1. 4H-SiC, vacancy-gallium pair (V$_\text{Si}$–Ga$_\text{Si}$): HSE06 (remark: Ga_Si–v_Si can rearrange into a lower defect; another spin is within 0.1 eV) net magnetic moment of the defect with charge -3 2 μB
2. Fe$_{0.5}$Cr$_{0.5}$B$_{4}$ (Pnnm), random solid solution: r2SCAN V/N 7.2 Å³/atom
3. brookite TiO2 (Pbca), (021) surface, ending in 2 O over Ti2O, from the bulk band edges: r2SCAN conduction band minimum below the vacuum level 4.92 eV [expt.: TiO2 (phase not stated): electron affinity 4.1 eV]
4. 2H-WSe$_{2}$, substitutional phosphorus impurity at the tungsten site (P$_\text{W}$), in the growth that favours it most: r²SCAN+rVV10 with HSE06 band edges (remark: further charges may be stable) formation energy (E$_{F}$ = E$_{g}$/2) 2.38 eV
5. Y$_{6}$WO$_{12}$(11-20) slab (R-3), outermost layer Y, subsurface O: r2SCAN Δz of surface Y (positive away from the slab center) -0.23 Å
6. Ba2Si5N8 (Pmn21), interstitial Si: DD-RSH-CAM (remark: further charges may be stable) transition level ε(4+/2+) measured from the VBM 1.91 eV, transition level ε(4+/2+) measured down from the CBM 3.01 eV, transition level ε(2+/1+) measured from the VBM 3.34 eV, transition level ε(2+/1+) measured down from the CBM 1.57 eV, transition level ε(1+/0) measured from the VBM 3.51 eV, transition level ε(1+/0) measured down from the CBM 1.40 eV
7. Ag$_{2}$SiSe$_{3}$ (P2$_{1}$/c), hydrogen interstitial (H$_\text{i}$), in the growth that favours it most: r²SCAN with HSE06 band edges E$_{f}$(q = +1, E$_{F}$ = E$_{VBM}$) 0.56 eV, E$_{f}$(q = -1, E$_{F}$ = E$_{VBM}$) 2.26 eV
8. NiCu$_{3}$(10-11) slab (R-3m), outermost layer Cu, subsurface Cu and Ni and, on the other side, outermost layer Cu, subsurface Ni: r2SCAN average surface energy 1.93 J/m^2, average of the principal surface stresses (mean of both faces, tension positive) 1.4 N/m